Computed values

crystal, system, theory, remark, "log10 of the net turnover frequency in s⁻¹ at 150 °C, neglecting competing reactions", "log10 of the net turnover frequency in s⁻¹ at 250 °C, neglecting competing reactions", "log10 of the net turnover frequency in s⁻¹ at 350 °C, neglecting competing reactions"
a-SiO2 with an OH site density of 4.1 sites/nm², "reaction O-[C4H12NSi]* + RuCp2 → O-Ru(C5H5)* + [C4H12NSi]C5H5 (RuCp2 = bis(cyclopentadienyl)ruthenium) at a full inhibitor layer of bis(dimethylamino)dimethylsilane (bound by SiMe2(NMe2)2 + H* → SiC4H12N* + C2H7N; 2.1 per nm²), 1.45 nm² surface unit cell, gas-phase pressure of 10 Pa", transition-state theory on r2SCAN+rVV10, "not checked against measurements; a higher saddle may lie on the way; from a constrained structure, not a true saddle; one patch of a glass that a learned potential made; the slab has a lower form; with estimated vibrations", -42.9, -34.8, -29.4